DFT results

In₂CS in I4̄2d by r²SCAN (remark: doubtful) -> total (electronic + ionic) dielectric constant 13.8
α-silicon nitride in P31c, (112̄0)-plane biaxial strain: +1.5% by r²SCAN -> (112̄0) out-of-plane strain -0.935 %